Computed values

O vacancy in the near-interface region of crystalline monoclinic HfO2(001) on amorphous SiO2, m-HfO2, 1.5 Å from interface 1, 3×Hf coordination / TASK (remark: one site in one model; a lower state of another sort isn't counted; the same calculation in HSE06 missed its lab check) / ε(+2/+1) − E_VBM (monoclinic HfO2) 3.09 eV